Calculated properties

Q: What does PBEsol give for PdPtBr6 [R-3] (lattice fixed to that of NiPtBr6) (remark: doubtful: a missing or small moment may come from starting with too little spin, or none; without LO-TO splitting)?
A: The highest zone-center phonon is 218 cm⁻¹.